First-principles data

When randomly placed C atoms on N sites in TiN (Fm-3m) (5.8 per 100 lattice sites, or 12% of the N sites, atoms at rest, averaged over directions) is calculated with r2SCAN + Kubo-Greenwood on PBEsol geometries (remark: not checked against measurements), the residual (zero-temperature) resistivity is 3.7 uOhm cm and the concentration-normalised residual resistivity of the defects is 0.64 μΩ cm per % of sites. When N atoms randomly occupying interstitial sites in WSi2 (I4/mmm, tetragonal) (3.2 per 100 lattice sites, atoms at rest, averaged over directions) is calculated with r2SCAN + Kubo-Greenwood on PBEsol geometries (remark: not checked against measurements; over 15% unsure, as the sampled cells differ; the extrapolation to zero broadening is over 20% unsure; the cells have too few levels near the Fermi level for a sure extrapolation; the host has few or slow carriers, so it may be off severalfold), the residual (zero-temperature) resistivity is 233 uOhm cm and the concentration-normalised residual resistivity of the defects is 73 μΩ cm per % of sites. When titanium atoms randomly occupying aluminum lattice sites in TiAl3 (I4/mmm, tetragonal) (D022 structure, 3.1 per 100 lattice sites, or 4% of the Al sites, atoms at rest, averaged over directions) is calculated with LDA + Kubo-Greenwood on PBEsol geometries (remark: not checked against measurements), the residual (zero-temperature) resistivity is 79.0 uOhm cm and the concentration-normalised residual resistivity of the defects is 25 μΩ cm per % of sites. When Ti36Al54C10 as a non-crystalline solid (melt-quenched, atoms at rest) is calculated with PBEsol + Kubo-Greenwood (remark: the same calculation in r2SCAN missed its lab check on glasses; some light atoms bonded to each other; a learned potential made the glass), the residual electrical resistivity ρ_res is 186 uOhm cm. We ran PBEsol + Kubo-Greenwood on phosphorus atoms randomly occupying cobalt lattice sites in Co (P63/mmc, hexagonal) (6.2 per 100 lattice sites, begun with parallel moments, atoms at rest, averaged over directions, two spin channels in parallel) (remark: not checked against measurements; spin mixing could raise it; functionals differ widely on it) and found that its residual (zero-temperature) resistivity is 44.9 uOhm cm and its concentration-normalised residual resistivity of the defects is 7.2 μΩ cm per % of sites. We ran r2SCAN + Kubo-Greenwood on PBEsol geometries on a random distribution of aluminum vacancies in AlCu (C2/m, monoclinic) (3.0 per 100 lattice sites, or 6% of the Al sites, atoms at rest, averaged over directions) (remark: not checked against measurements) and found that its residual (zero-temperature) resistivity is 24.5 uOhm cm and its concentration-normalised residual resistivity of the defects is 8.2 μΩ cm per % of sites. We ran PBEsol + Kubo-Greenwood on randomly placed N vacancies in Mo2N (I41/amd) (6.2 per 100 lattice sites, or 19% of the N sites, atoms at rest, averaged over directions) (remark: not checked against measurements; the perfect host distorts too; even the perfect host changes shape in PBEsol, so it may not keep this structure) and found that its residual (zero-temperature) resistivity is 68.0 uOhm cm and its concentration-normalised residual resistivity of the defects is 11 μΩ cm per % of sites. We ran LDA + Kubo-Greenwood on PBEsol geometries on randomly placed interstitial N atoms in Mo (Im-3m) (12.0 per 100 lattice sites, atoms at rest, averaged over directions) (remark: not checked against measurements) and found that its residual (zero-temperature) resistivity is 58.5 uOhm cm and its concentration-normalised residual resistivity of the defects is 4.9 μΩ cm per % of sites. We ran LDA + Kubo-Greenwood on PBEsol geometries on N atoms randomly occupying interstitial sites in AlIr (Pm-3m, cubic) (2.8 per 100 lattice sites, begun on the site that a DFT search chose, atoms at rest, averaged over directions) (remark: not checked against measurements; over 15% unsure, as the sampled cells differ; the extrapolation to zero broadening is over 20% unsure; spin-orbit coupling, which is left out, would probably raise it; the interstitials may not be on their most stable site; another site could change it twofold or more; many interstitials left their starting site) and found that its residual (zero-temperature) resistivity is 59.7 uOhm cm and its concentration-normalised residual resistivity of the defects is 21 μΩ cm per % of sites. When fluorine atoms randomly occupying carbon lattice sites in TaC (Fm-3m, cubic) (2.9 per 100 lattice sites, or 6% of the C sites, atoms at rest, averaged over directions) is calculated with r2SCAN + Kubo-Greenwood on PBEsol geometries (remark: not checked against measurements), the residual (zero-temperature) resistivity is 51.4 uOhm cm and the concentration-normalised residual resistivity of the defects is 18 μΩ cm per % of sites. We ran r2SCAN + Kubo-Greenwood on PBEsol geometries on randomly placed interstitial C atoms in NiSi (Pnma) (6.2 per 100 lattice sites, begun on the site that a DFT search chose, atoms at rest, averaged over directions) (remark: not checked against measurements; the interstitials may not be on their most stable site; another site could change it twofold or more; a cell changed shape, which a film might not allow; not fully relaxed) and found that its residual (zero-temperature) resistivity is 148 uOhm cm and its concentration-normalised residual resistivity of the defects is 24 μΩ cm per % of sites. When randomly placed interstitial H atoms in Al3Sc (Pm-3m) (2.9 per 100 lattice sites, begun on the site that a DFT search chose, atoms at rest, averaged over directions) is calculated with LDA + Kubo-Greenwood on PBEsol geometries (remark: not checked against measurements; the extrapolation to zero broadening is over 20% unsure; the interstitials may not be on their most stable site; another site could change it twofold or more), the residual (zero-temperature) resistivity is 5.6 uOhm cm and the concentration-normalised residual resistivity of the defects is 1.9 μΩ cm per % of sites. We ran r2SCAN + Kubo-Greenwood on PBEsol geometries on silicon atoms randomly occupying zirconium lattice sites in ZrSi (Cmcm, orthorhombic) (6.2 per 100 lattice sites, or 12% of the Zr sites, atoms at rest, averaged over directions) (remark: not checked against measurements; many defects may have changed form on relaxing; not fully relaxed) and found that its residual (zero-temperature) resistivity is 147 uOhm cm and its concentration-normalised residual resistivity of the defects is 24 μΩ cm per % of sites. When Ti54B36N10 as a non-crystalline solid (melt-quenched, atoms at rest) is calculated with r2SCAN + Kubo-Greenwood on PBEsol geometries (remark: this method missed its lab check on glasses; some light atoms bonded to each other; a learned potential made the glass), the residual electrical resistivity ρ_res is 218 uOhm cm. We ran LDA + Kubo-Greenwood on PBEsol geometries on rhodium atoms randomly occupying silicon lattice sites in Rh2Si (Pnma, orthorhombic) (6.2 per 100 lattice sites, or 19% of the Si sites, atoms at rest, averaged over directions) (remark: not checked against measurements; may be somewhat high, as the method gives the perfect crystal a resistivity too; the perfect host distorts too) and found that its residual (zero-temperature) resistivity is 106 uOhm cm and its concentration-normalised residual resistivity of the defects is 17 μΩ cm per % of sites. When boron atoms randomly occupying carbon lattice sites in WC (P-6m2, hexagonal) (2.9 per 100 lattice sites, or 6% of the C sites, atoms at rest, averaged over directions) is calculated with r2SCAN + Kubo-Greenwood on PBEsol geometries (remark: not checked against measurements; over 15% unsure, as the sampled cells differ; the extrapolation to zero broadening is over 20% unsure), the residual (zero-temperature) resistivity is 11.2 uOhm cm and the concentration-normalised residual resistivity of the defects is 3.8 μΩ cm per % of sites. We ran r2SCAN + Kubo-Greenwood on PBEsol geometries on O atoms randomly occupying interstitial sites in NbAl3 (I4/mmm, tetragonal) (D022 structure, 12.0 per 100 lattice sites, atoms at rest, averaged over directions) (remark: not checked against measurements; the cells have too few levels near the Fermi level for a sure extrapolation; the true value may be far higher, owing to localization; the host has few or slow carriers, so it may be off severalfold; functionals differ widely on it) and found that its residual (zero-temperature) resistivity is 789 uOhm cm and its concentration-normalised residual resistivity of the defects is 66 μΩ cm per % of sites. When iridium atoms randomly occupying silicon lattice sites in IrSi (Pnma, orthorhombic) (12.0 per 100 lattice sites, or 24% of the Si sites, atoms at rest, averaged over directions) is calculated with r2SCAN + Kubo-Greenwood on PBEsol geometries (remark: not checked against measurements; part may come from the host's own distortion; many defects may have changed form on relaxing; a cell changed shape, which a film might not allow), the residual (zero-temperature) resistivity is 212 uOhm cm and the concentration-normalised residual resistivity of the defects is 18 μΩ cm per % of sites. When aluminum atoms randomly occupying lithium lattice sites in LiAl3 (Pm-3m, cubic) (5.8 per 100 lattice sites, or 23% of the Li sites, atoms at rest, averaged over directions) is calculated with r2SCAN + Kubo-Greenwood on PBEsol geometries (remark: not checked against measurements), the residual (zero-temperature) resistivity is 8.4 uOhm cm and the concentration-normalised residual resistivity of the defects is 1.5 μΩ cm per % of sites. When Ru65P35 as a non-crystalline solid (melt-quenched, atoms at rest) is calculated with r2SCAN + Kubo-Greenwood on PBEsol geometries (remark: this method missed its lab check on glasses; a learned potential made the glass), the residual electrical resistivity ρ_res is 213 uOhm cm. We ran PBEsol + Kubo-Greenwood on O atoms randomly occupying interstitial sites in Ru (P63/mmc, hexagonal) (6.2 per 100 lattice sites, atoms at rest, averaged over directions) (remark: not checked against measurements) and found that its residual (zero-temperature) resistivity is 41.7 uOhm cm and its concentration-normalised residual resistivity of the defects is 6.7 μΩ cm per % of sites. When hydrogen atoms randomly occupying nitrogen lattice sites in W2N (I41/amd, tetragonal) (6.2 per 100 lattice sites, or 19% of the N sites, atoms at rest, averaged over directions) is calculated with r2SCAN + Kubo-Greenwood on PBEsol geometries (remark: not checked against measurements), the residual (zero-temperature) resistivity is 57.3 uOhm cm and the concentration-normalised residual resistivity of the defects is 9.2 μΩ cm per % of sites. We ran LDA + Kubo-Greenwood on PBEsol geometries on a random distribution of silicon vacancies in PtSi (Pnma, orthorhombic) (6.0 per 100 lattice sites, or 12% of the Si sites, atoms at rest, averaged over directions) (remark: not checked against measurements; the perfect host distorts too; part may come from the host's own distortion; a cell changed shape, which a film might not allow) and found that its residual (zero-temperature) resistivity is 115 uOhm cm and its concentration-normalised residual resistivity of the defects is 19 μΩ cm per % of sites. When antisite disorder in Al3Zr (I4/mmm) (D023 structure, long-range order parameter 0.49, where 1 is ordered and 0 random, atoms at rest, averaged over directions) is calculated with PBEsol + Kubo-Greenwood (remark: not checked against measurements; a cell changed shape, which a film might not allow), the residual (zero-temperature) resistivity is 129 uOhm cm. When randomly placed interstitial H atoms in Ir (Fm-3m) (2.9 per 100 lattice sites, atoms at rest, averaged over directions) is calculated with LDA + Kubo-Greenwood on PBEsol geometries (remark: not checked against measurements; the extrapolation to zero broadening is over 20% unsure; spin-orbit coupling, which is left out, would probably raise it), the residual (zero-temperature) resistivity is 0.69 uOhm cm and the concentration-normalised residual resistivity of the defects is 0.24 μΩ cm per % of sites. When amorphous Ni2Si (melt-quenched, atoms at rest) is calculated with r2SCAN + Kubo-Greenwood on PBEsol geometries (remark: this method missed its lab check on glasses; a learned potential made the glass), the residual electrical resistivity ρ_res is 125 uOhm cm. When silicon atoms randomly occupying nickel lattice sites in NiSi2 (Fm-3m, cubic) (2.9 per 100 lattice sites, or 9% of the Ni sites, atoms at rest, averaged over directions) is calculated with PBEsol + Kubo-Greenwood (remark: not checked against measurements), the residual (zero-temperature) resistivity is 40.3 uOhm cm and the concentration-normalised residual resistivity of the defects is 14 μΩ cm per % of sites. We ran PBEsol + Kubo-Greenwood on a random distribution of aluminum vacancies in AlSc (Pm-3m, cubic) (6.1 per 100 lattice sites, or 12% of the Al sites, atoms at rest, averaged over directions) (remark: not checked against measurements) and found that its residual (zero-temperature) resistivity is 119 uOhm cm and its concentration-normalised residual resistivity of the defects is 19 μΩ cm per % of sites. When silicon atoms randomly occupying titanium lattice sites in TiSi2 (Cmcm, orthorhombic) (12.1 per 100 lattice sites, or 36% of the Ti sites, atoms at rest, averaged over directions) is calculated with PBEsol + Kubo-Greenwood (remark: not checked against measurements; the lattice partly rebuilt itself on relaxing; not fully relaxed), the residual (zero-temperature) resistivity is 143 uOhm cm and the concentration-normalised residual resistivity of the defects is 12 μΩ cm per % of sites.